First-principles data

When Sn replacing Al (Sn_Al) in aluminum nitride (charge 0, spin 1/2, about Cs symmetry, nucleus: Al with 4 N at 1.89 to 1.90 Å, 5.24 Å from the atom with the most spin, mean of 2 alike) is calculated with PBEsol on HSE06 geometries (remark: this charge is never the stable one), the quadrupole coupling eQVzz/h of ²⁷Al is 1.58 MHz and the net spin on the atom (in its Voronoi cell) is 0.003 electrons. When an O–Ge defect pair (Oᵢ–Ge_Al) in α-alumina (charge 0, spin 1/2, about C1 symmetry, nucleus: Al with 7 O at 1.85 to 2.15 Å, 1.87 Å from the atom with the most spin) is calculated with PBEsol on HSE06 geometries (remark: this charge is never the stable one), the quadrupole coupling eQVzz/h of ²⁷Al is 2.27 MHz and the net spin on the atom (in its Voronoi cell) is -0.004 electrons.